Calculated properties

1. Ti2MoCo (P4/mmm): DFT (PBEsol) (remark: without LO-TO splitting) top optical phonon 304 cm-1
2. As1 In2 P1 (P-4m2): r2SCAN meta-GGA (remark: without LO-TO splitting) top optical phonon 298 cm-1
3. Ag2 Cl1 I1 (R-3m): GFN1-xTB (tight binding) (remark: without LO-TO splitting) top optical phonon 163 cm-1
4. Pb2CGe (R3m): DFT (PBE) (remark: without LO-TO splitting) top optical phonon 422 cm-1
5. O3 Sc1 Y1 (R3c): MACE-MPA-0+D3(BJ) (machine-learned potential) (remark: without LO-TO splitting) top optical phonon 626 cm-1
6. Cd2SeTe (P3m1): PET-MAD-S 1.6 (machine-learned potential) (remark: without LO-TO splitting) top optical phonon 169 cm-1
7. Al1 Mn1 O6 Sr2 (P4/mmm): SevenNet-l3i5 (machine-learned potential) (remark: without LO-TO splitting) top optical phonon 579 cm-1
8. KLaHfO4 (P4/nmm): MACE-MPA-0 (machine-learned potential) (remark: without LO-TO splitting) top optical phonon 770 cm-1